1. C₂₈H₃₂O₄S₂ in P1̄: r²SCAN+rVV10 average QTAIM charge of C 0.13 e, average QTAIM charge of H 0.02 e, average QTAIM charge of O -1.19 e, average QTAIM charge of S 0.28 e
2. Ag₂Au₄Al in Cmmm: r²SCAN average QTAIM charge of Ag 0.12 e, average QTAIM charge of Au -0.56 e, average QTAIM charge of Al 2.00 e